Computed values

Formula	experiment	Method	Vickers hardness (empirical model) [GPa]	Longitudinal wave speed cL in a polycrystal [km s⁻¹]	Transverse acoustic velocity vT in polycrystalline form [km s⁻¹]	θD^el [K]
Ge-I	Knoop hardness 800 kgf/mm² (diamond, 298 K), longitudinal speed of sound 5400 m/s, transverse speed of sound 3.1 km/s (293 K), Debye temperature 370 K (diamond)	PET-OMat-S (machine-learned potential)	6.301	4.703	2.881	328.3